Calculations on CaAg2In [Fm-3m, cubic] with DFT-r2SCAN yield a magnetic moment per atom of 0.00 Bohr magnetons per atom.
With r2SCAN+rVV10, we obtain for KCa(CO3)F [P-6m2] a magnetic moment per atom of 0.00 Bohr magnetons per atom.
Calculations on tristrontium aluminate [C2/c, monoclinic] with DFT-r2SCAN yield a magnetic moment per atom of 0.00 Bohr magnetons per atom.
With r2SCANh, we obtain for BaMg40Zn7N32 [Imm2, orthorhombic] a magnetic moment per atom of 0.00 Bohr magnetons per atom.
Calculations on K2MgNiF6 [Fm-3m] with r2SCAN+U yield a magnetic moment per atom of 0.00 Bohr magnetons per atom.
Calculations on In7OsAs8S32 [C2, monoclinic] with DFT-r2SCAN (remark: the magnetic order is undecided) yield a magnetic moment per atom of 0.02 Bohr magnetons per atom.
With DFT-r2SCAN, we obtain for CaMgCu4 [F-43m, cubic] a magnetic moment per atom of 0.00 Bohr magnetons per atom.
With r2SCAN+rVV10, we obtain for Ge7TaTe16 [I-4, tetragonal] a magnetic moment per atom of 0.00 Bohr magnetons per atom.